Calculated properties

Task: estimate the RPA@r²SCAN result for HfPo [Fm-3m].
Answer: energy relative to the NiAs type structure 429.0 meV/atom

Task: estimate the rSCAN result for CdSe [P63/mmc] (started as C2/m) (remark: doubtful: it includes the strain energy of another functional's geometry).
Answer: energy relative to the NiAs type structure -43.92 meV/atom

Q: What does HSEsol give for NbS [Fm-3m] (remark: doubtful: it includes the strain energy of another functional's geometry)?
A: The energy relative to the NiAs type structure is 569.2 meV/atom.